First-principles data

PET-OMat-S (machine-learned potential) predicts that CoCu3Al3 intermetallic (R3m, no. 160) has an elastic constant C44 of 40.83 GPa, a Poisson's ratio (Hill average) of 0.329, a longitudinal speed of sound in a polycrystal of 5.495 km/s, a transverse speed of sound in a polycrystal of 2.773 km/s and an elastic Debye temperature of 393.6 K.
PET-OMat-S (machine-learned potential) predicts that CaCoPdGe2 (calcium cobalt palladium germanide) (I-4m2, no. 119) has an elastic constant C44 of 42.99 GPa, a Poisson's ratio (Hill average) of 0.315, a longitudinal speed of sound in a polycrystal of 4.475 km/s, a transverse speed of sound in a polycrystal of 2.327 km/s and an elastic Debye temperature of 296.2 K.